Calculations on a two-dimensional (2D) nanosheet of HfSnS₄ in P2₁/m, no. 11 (number of layers: 1) with HSE06+D3 yield an electron affinity of 4.98 eV. Calculations on the (0 1 0) surface of RbVO₃ in Pbcm, no. 57 (22.6 Å thick film) with mBEEF yield an electron affinity of 3.49 eV.